DFT results

Q: What does DFT-r2SCAN give for the (110) surface of ZnTe (space group No. 216) (19.5 Å slab, relaxed in the 1×1 cell, cut between atomic planes 2.16 Å apart, with Zn and Te outermost on both sides) (remark: on a k-mesh that may miss the band edges)?
A: The computed energy gap of the slab with surface states taken into account is 2.01 eV.